DFT (r2SCAN) predicts that YMgPt2 (P4/mmm) has a real part of the dielectric constant at a wavelength of 633 nm of -15 and an absorptive part ε$_2$ of the complex permittivity for 633 nm light of 11.
DFT (r2SCAN) predicts that CaAu6Al4 (P-6m2) has a real part of the dielectric constant at a wavelength of 633 nm of -14 and an absorptive part ε$_2$ of the complex permittivity for 633 nm light of 19.
DFT (r2SCAN) predicts that Fe5CoPt2 (I4/mmm) has a real part of the dielectric constant at a wavelength of 633 nm of -5.2 and an absorptive part ε$_2$ of the complex permittivity for 633 nm light of 20.
DFT (r2SCAN) predicts that GeRh$_2$Sc (No. 139) has a real part of the dielectric constant at a wavelength of 633 nm of 8.6 and an absorptive part ε$_2$ of the complex permittivity for 633 nm light of 16.